{"formula": "MgCdTe2", "sg": "Pmc21", "case": "Zn substituting for Mg, 1 in 8", "xc": "HSE06", "theoretical widest DOS gap near the Fermi level E_F [eV]": 2.283, "theoretical energy of the lowest unoccupied state relative to the highest occupied state [eV]": 2.283}
{"formula": "monoclinic FeBi2F8", "sg": "C2/m", "case": "(010) slab, t_film = 7.3 Å", "xc": "r2SCAN+rVV10", "magnetization M [Bohr magnetons per atom]": 0.36}
{"formula": "orthorhombic Nb5Ru6Pt", "sg": "Immm", "case": "(001) slab, t_film = 12.7 Å", "xc": "r²SCAN", "near-Fermi-level density of states (DOS, window half-width ≈ 0.2 eV) [states/eV per atom]": 0.686}
{"formula": "monoclinic Ti2Se", "sg": "C2/m", "case": "(100) slab, t_film = 6.9 Å", "xc": "LDA", "WF [eV]": 4.24}